DFT results

| Formula | Space group | Theory | Result |
|---|---|---|---|
| orthorhombic ordered Ti2NbGa0.5Al0.5H | Amm2 | GGA-PBEsol | energy of formation -0.38 eV/atom |
| monoclinic ordered SiTe0.5S1.5 | P2_1 | r2SCAN+rVV10 | energy of formation -0.56 eV/atom |
| triclinic RhGa2ScO6 | P-1 | HSE | lattice thermal conductivity along a at 300 K by the Boltzmann equation in HSE06 21.40 W/(m K); lattice thermal conductivity along b at 300 K by the Boltzmann equation in HSE06 32.43 W/(m K); lattice thermal conductivity along c at 300 K by the Boltzmann equation in HSE06 23.47 W/(m K); free path beyond which half of the heat is carried at 300 K by the Boltzmann equation in HSE06 149.8 nm; mean lattice thermal conductivity with one isotope of each element at 300 K by the Boltzmann equation in HSE06 26.13 W/(m K); share of the heat-carrying phonons' scattering that is by four-phonon collisions at 300 K by the Boltzmann equation in HSE06 3.3 % |
| monoclinic BiDy2PrCs4S8 | C2/m | r²SCAN | energy of formation -1.82 eV/atom |